First-principles data

Formula, Case, Theory, Remark, Result
perovskite SrHfO3, "(111) film at 0% biaxial strain, space group Pnma", r2SCAN+rVV10, not checked against measurements, share of O in the valence band edge 0.93; share of Hf in the conduction band edge 0.83; share of Sr in the conduction band edge 0.11; share of O in the conduction band edge 0.06
aqueous-phase reaction between HF and SiF(NH2)3 forming NH3 and SiF2(NH2)2, "non-ionized species at 1 mol·L⁻¹ in pure water, solvent not modeled explicitly", DLPNO-CCSD(T)/CBS//B3LYP-D4 plus ωB97M-V/SMD solvation, checked against only a few measurements; the continuum hydrates HF too weakly, Gibbs energy of reaction at 25 °C -86.1 kJ/mol